Simulation summary

crystal  system  method  remark  uncorrected reaction energy for oxygen loss from the stoichiometric interface, referred to O₂ at 0 K [eV per O removed]
a shorted capacitor of polar (Pca21) Hf0.5Zr0.5O2 (001) between Mo(110) electrodes  8 cation planes thick, ordered alloy, bcc Mo strained to fit the film, abrupt single-domain model, polarization counted from cubic fluorite, with 1 O removed for each outermost cation at its top interface, polarized away from the top interface  RPBE on r²SCAN+rVV10 geometries  not checked against measurements; includes any change in the interface's reconstruction  3.70
shorted metal-ferroelectric-metal structure of Pca2_1 Hf₀.₅Zr₀.₅O₂(001) with W(110) as top and bottom electrodes  8 cation planes thick, ordered alloy, bcc W strained to fit the film, abrupt single-domain model, polarization counted from cubic fluorite, with 1/6 O removed for each outermost cation at its top interface, polarized toward the top interface  RPBE on r²SCAN+rVV10 geometries  not checked against measurements; includes any change in the interface's reconstruction  3.95